First-principles data

r²SCAN predicts that Ni1 Sn1 Y2 (P2₁/m) has a stiffness coefficient c11 of 140 GPa, a stiffness coefficient c12 of 51.0 GPa, a stiffness coefficient c13 of 34.4 GPa, a stiffness coefficient c22 of 111 GPa, a stiffness coefficient c23 of 77.0 GPa and a stiffness coefficient c33 of 102 GPa.
r²SCAN predicts that scheelite-type neodymium arsenate has a stiffness coefficient c16 of -28.7 GPa.
r²SCAN+rVV10 predicts that HgCdSe2 (Pmn21) has a stiffness coefficient c11 of 77.2 GPa, a stiffness coefficient c12 of 35.4 GPa, a stiffness coefficient c13 of 49.2 GPa, a stiffness coefficient c22 of 75.9 GPa, a stiffness coefficient c23 of 48.5 GPa and a stiffness coefficient c33 of 63.2 GPa.
r²SCAN+U predicts that LiCrSi2O6 (P21/c) has a stiffness coefficient c44 of 93.0 GPa, a stiffness coefficient c55 of 87.2 GPa, a stiffness coefficient c66 of 91.6 GPa, a stiffness coefficient c15 of -4.3 GPa, a stiffness coefficient c25 of 9.2 GPa and a stiffness coefficient c35 of -24.0 GPa.
r²SCAN gives Ba4 F10 Sn1 (I4/m) a stiffness coefficient c11 of 97.1 GPa, a stiffness coefficient c12 of 47.3 GPa, a stiffness coefficient c13 of 47.4 GPa, a stiffness coefficient c33 of 97.8 GPa, a stiffness coefficient c44 of 23.0 GPa and a stiffness coefficient c66 of 24.1 GPa.
r²SCAN gives C-type RhP₃O₉ a stiffness coefficient c44 of 57.9 GPa, a stiffness coefficient c55 of 52.8 GPa, a stiffness coefficient c66 of 63.3 GPa, a stiffness coefficient c15 of -21.0 GPa, a stiffness coefficient c25 of 4.9 GPa and a stiffness coefficient c35 of 2.3 GPa.
r²SCAN+rVV10 gives Ba6 Pd1 S5 (C2/m) a stiffness coefficient c44 of 33.0 GPa, a stiffness coefficient c55 of 33.0 GPa, a stiffness coefficient c66 of 25.3 GPa, a stiffness coefficient c15 of -10.9 GPa, a stiffness coefficient c25 of 11.0 GPa and a stiffness coefficient c35 of 0.0 GPa.
r²SCAN+rVV10 predicts that alpha-Bi₂O₂(SeO₃) (Aem2) has a stiffness coefficient c11 of 71.3 GPa, a stiffness coefficient c12 of 31.6 GPa, a stiffness coefficient c13 of 30.9 GPa, a stiffness coefficient c22 of 89.6 GPa, a stiffness coefficient c23 of 35.1 GPa and a stiffness coefficient c33 of 109 GPa.
r²SCAN+U predicts that Co1 O4 Sb2 (P4₂/m) has a stiffness coefficient c11 of 67.3 GPa, a stiffness coefficient c12 of 57.9 GPa, a stiffness coefficient c13 of 38.5 GPa, a stiffness coefficient c33 of 125 GPa, a stiffness coefficient c44 of 20.9 GPa and a stiffness coefficient c66 of 39.0 GPa.
r²SCAN+rVV10 predicts that C₇H₁₂O₂ (P2₁) has a stiffness coefficient c44 of 4.8 GPa, a stiffness coefficient c55 of 7.1 GPa, a stiffness coefficient c66 of 4.2 GPa, a stiffness coefficient c15 of 1.2 GPa, a stiffness coefficient c25 of -1.7 GPa and a stiffness coefficient c35 of 0.4 GPa.
r²SCAN predicts that ordered Ba₂.₅Sr₀.₅Au₂ (C2/m) has a stiffness coefficient c44 of 11.8 GPa, a stiffness coefficient c55 of 7.6 GPa, a stiffness coefficient c66 of 8.3 GPa, a stiffness coefficient c15 of 2.5 GPa, a stiffness coefficient c25 of -1.6 GPa and a stiffness coefficient c35 of -0.9 GPa.
r²SCAN gives As4 Co1 Cr3 (P2/m) a stiffness coefficient c46 of -0.8 GPa.
r²SCAN+U gives Ni2 O4 Zn1 (I4₁/amd) a stiffness coefficient c11 of 309 GPa, a stiffness coefficient c12 of 100 GPa, a stiffness coefficient c13 of 144 GPa, a stiffness coefficient c33 of 247 GPa, a stiffness coefficient c44 of 86.8 GPa and a stiffness coefficient c66 of 37.8 GPa.
r²SCAN gives Mo3 V4 (R3̄m) a stiffness coefficient c11 of 291 GPa, a stiffness coefficient c12 of 193 GPa, a stiffness coefficient c13 of 199 GPa, a stiffness coefficient c33 of 289 GPa, a stiffness coefficient c44 of 86.6 GPa and a stiffness coefficient c14 of -35.9 GPa.
r²SCAN+rVV10 predicts that Au2 Ba1 F12 (P1) has a stiffness coefficient c45 of 4.0 GPa, a stiffness coefficient c46 of -0.8 GPa and a stiffness coefficient c56 of 0.1 GPa.
r²SCAN predicts that Mn2 Zn5 (C2/c) has a stiffness coefficient c44 of 50.8 GPa, a stiffness coefficient c55 of 51.3 GPa, a stiffness coefficient c66 of 35.2 GPa, a stiffness coefficient c15 of 8.2 GPa, a stiffness coefficient c25 of -6.7 GPa and a stiffness coefficient c35 of 3.1 GPa.
r²SCAN gives Al1 Ni1 Sc1 (P6̄2m) a stiffness coefficient c11 of 159 GPa, a stiffness coefficient c12 of 86.4 GPa, a stiffness coefficient c13 of 113 GPa, a stiffness coefficient c33 of 118 GPa and a stiffness coefficient c44 of 74.5 GPa.
r²SCAN gives CuPd3F9 (Cc) a stiffness coefficient c11 of 58.0 GPa, a stiffness coefficient c12 of 14.7 GPa, a stiffness coefficient c13 of 19.2 GPa, a stiffness coefficient c22 of 48.3 GPa, a stiffness coefficient c23 of 14.3 GPa and a stiffness coefficient c33 of 65.7 GPa.
r²SCAN gives Cr3 In1 Mn2 Se8 (R3̄m) a stiffness coefficient c11 of 111 GPa, a stiffness coefficient c12 of 48.2 GPa, a stiffness coefficient c13 of 47.9 GPa, a stiffness coefficient c33 of 124 GPa, a stiffness coefficient c44 of 23.5 GPa and a stiffness coefficient c14 of 7.1 GPa.
r²SCAN gives ScTi2Ru (Immm) a stiffness coefficient c11 of 259 GPa, a stiffness coefficient c12 of 66.7 GPa, a stiffness coefficient c13 of 82.7 GPa, a stiffness coefficient c22 of 213 GPa, a stiffness coefficient c23 of 67.7 GPa and a stiffness coefficient c33 of 234 GPa.
r²SCAN+rVV10 predicts that CsMnBi (P4/nmm) has a stiffness coefficient c11 of 47.0 GPa, a stiffness coefficient c12 of 4.3 GPa, a stiffness coefficient c13 of 13.2 GPa, a stiffness coefficient c33 of 28.5 GPa, a stiffness coefficient c44 of 6.8 GPa and a stiffness coefficient c66 of 20.8 GPa.
r²SCAN gives Mg4 Sc1 Y1 Zn2 (P4̄m2) a stiffness coefficient c11 of 111 GPa, a stiffness coefficient c12 of 9.7 GPa, a stiffness coefficient c13 of 40.3 GPa, a stiffness coefficient c33 of 81.1 GPa, a stiffness coefficient c44 of 49.9 GPa and a stiffness coefficient c66 of 20.1 GPa.
r²SCAN gives Ga1 Ge1 Ni1 (F4̄3m) a stiffness coefficient c11 of 170 GPa, a stiffness coefficient c12 of 95.8 GPa and a stiffness coefficient c44 of 52.4 GPa.
r²SCAN predicts that Ag1 Al6 Ga5 (C2/m) has a stiffness coefficient c46 of 3.9 GPa.
r²SCAN predicts that Ca2ZnSi2 (C2/m) has a stiffness coefficient c44 of 51.1 GPa, a stiffness coefficient c55 of 46.4 GPa, a stiffness coefficient c66 of 37.8 GPa, a stiffness coefficient c15 of -11.2 GPa, a stiffness coefficient c25 of 0.1 GPa and a stiffness coefficient c35 of -24.6 GPa.
r²SCAN predicts that Ag1 Co1 Sc4 (F4̄3m) has a stiffness coefficient c11 of 117 GPa, a stiffness coefficient c12 of 59.2 GPa and a stiffness coefficient c44 of 24.4 GPa.
r²SCAN+rVV10 predicts that C₈H₆Br₂Cl₂CuN₄ (P2₁/c) has a stiffness coefficient c11 of 18.6 GPa, a stiffness coefficient c12 of 6.6 GPa, a stiffness coefficient c13 of 8.2 GPa, a stiffness coefficient c22 of 49.9 GPa, a stiffness coefficient c23 of 15.5 GPa and a stiffness coefficient c33 of 26.3 GPa.
r²SCAN predicts that Cu1 Ga3 Ti3 (C2/m) has a stiffness coefficient c44 of 118 GPa, a stiffness coefficient c55 of 76.7 GPa, a stiffness coefficient c66 of 65.9 GPa, a stiffness coefficient c15 of 1.0 GPa, a stiffness coefficient c25 of 6.7 GPa and a stiffness coefficient c35 of 0.1 GPa.
r²SCAN+U predicts that CaMo(BO3)2 (C2/c) has a stiffness coefficient c44 of 46.6 GPa, a stiffness coefficient c55 of 57.5 GPa, a stiffness coefficient c66 of 74.0 GPa, a stiffness coefficient c15 of 31.5 GPa, a stiffness coefficient c25 of 18.2 GPa and a stiffness coefficient c35 of 30.8 GPa.
r²SCAN+rVV10 gives Al2 Si1 Te1 (I4̄2d) a stiffness coefficient c11 of 89.0 GPa, a stiffness coefficient c12 of 44.8 GPa, a stiffness coefficient c13 of 44.3 GPa, a stiffness coefficient c33 of 93.2 GPa, a stiffness coefficient c44 of 41.3 GPa and a stiffness coefficient c66 of 41.9 GPa.
r²SCAN gives MgHfZn (P4/nmm) a stiffness coefficient c11 of 118 GPa, a stiffness coefficient c12 of 40.5 GPa, a stiffness coefficient c13 of 59.7 GPa, a stiffness coefficient c33 of 95.4 GPa, a stiffness coefficient c44 of 74.5 GPa and a stiffness coefficient c66 of 54.9 GPa.
r²SCAN gives KNaTeO3·3H2O (P31c) a stiffness coefficient c11 of 52.4 GPa, a stiffness coefficient c12 of 15.3 GPa, a stiffness coefficient c13 of 20.2 GPa, a stiffness coefficient c33 of 42.1 GPa, a stiffness coefficient c44 of 18.7 GPa and a stiffness coefficient c15 of -0.1 GPa.